DFT results

With DFT-PBEsol, we obtain for rock-salt AgCl (space group Fm-3m) (+1.5% uniaxial strain along [110]) an energy relative to the unstrained cell of 0.222 meV/atom and a uniaxial stress, positive in tension of 0.250 GPa.
With DFT-PBEsol, we obtain for ScGaZnO4 (space group Imma, orthorhombic) a calculated band gap of 2.64 eV.